{"compound": "In5Al3P4Sb4", "space_group": "R3m", "method": "r2SCAN+D4", "heat of formation [eV/atom]": -0.29}
{"compound": "Na2ZnSiSe2S2", "space_group": "C2", "method": "HSE06", "remark": "doubtful: it relaxed to a cell whose proportions differ from the given one's by over 8%", "heat of formation [eV/atom]": -1.00}
{"compound": "AgInAu", "space_group": "Ima2, orthorhombic", "method": "HSE06", "remark": "doubtful: it includes the strain energy of another functional's geometry", "heat of formation [eV/atom]": -0.08}
{"compound": "MgTi2Sn", "space_group": "P4/mmm, tetragonal", "method": "OFR2", "heat of formation [eV/atom]": -0.19}